First-principles data

With r2SCAN meta-GGA, we obtain for a (110)-oriented LiNiN surface (P4/mmm, #123) a work function of 4.38 eV. Calculations on K2NiF4-type calcium orthosilicate with r²SCAN+rVV10 yield a density of 3.90 g/cm³, an energy above competing phases of 126 meV/atom and a cohesive energy of 6.18 eV/atom. In the lab, Ca2SiO4 (orthorhombic) shows a density of 2.97 g/cm³ (second of two orthorhombic forms listed). With r2SCAN meta-GGA, we obtain for a neutral Ca vacancy in CaPt (Cmcm, #63) a change of the net moment by a vacancy of 0.00 μB. With HSE06 hybrid DFT, we obtain for Hf$_2$InN (P6$_3$/mmc, #194) a volume of 16.8 Å³ per atom. With r2SCAN meta-GGA, we obtain for a neutral O vacancy in MgHfO3 (R-3) (O-rich) a defect formation energy of 7.20 eV. Calculations on strontium titanium trioxide (R3c, #161) with HSE06 hybrid DFT yield a net moment of 0.00 μB per atom. With the study of adsorption in HSE06+D4 (starting from r²SCAN's structures), we obtain for the (101) surface of LiNiSbO4 (Imma) an adsorption energy of OH by HSE06+D4 of 0.16 eV. With r2SCAN meta-GGA, we obtain for Cd$_{15}$AuO$_8$Te$_8$ (P1, #1) a density of 6.58 g/cm³, an energy above competing phases of 170 meV/atom and a cohesive energy of 2.60 eV/atom. With r2SCAN meta-GGA, we obtain for CsCuSe$_4$ (P2$_1$2$_1$2$_1$, #19) an electronic permittivity by r2SCAN of 6.66. Calculations on zinc-blende gallium mononitride (F-43m, #216) with r²SCAN+rVV10, for its lowest face yield a surface energy of 2.26 J/m² and an ionisation energy of the face of 5.97 eV. Calculations on K$_2$Nb$_3$F$_9$ (C2/m, #12) with r²SCAN+rVV10 yield a density-of-states mass of the electrons of 25.37 mₑ, a density-of-states mass of the holes of 22.06 mₑ, an electrons' least distance to the next band, among the states near their edge of 0.04 eV, a distance from the electrons' edge to the other spin's of 0.00 eV, an electrons' distance to the next band at their edge of 0.08 eV and a holes' least distance to the next band, among the states near their edge of 0.91 eV. With r2SCAN meta-GGA, we obtain for a (210)-oriented ZrPdSi surface (Pnma, #62) a work function of 4.27 eV. Calculations on Ca$_3$RhSn$_3$ (C2/m, #12) with r2SCAN meta-GGA yield a bulk modulus of 53 GPa. Calculations on Ti$_4$TaN$_4$ (I4/m, #87) with DFT-LDA yield a shear modulus of 166 GPa and a Young's modulus of 418 GPa. With r2SCAN meta-GGA, we obtain for ScMgCo4B4 (P4/mmm) a volume of 9.9 Å³ per atom. Calculations on the (131) surface of HfPd5 (Cmmm) with r2SCAN meta-GGA yield an adsorption energy of whole H2O in r2SCAN of -1.00 eV.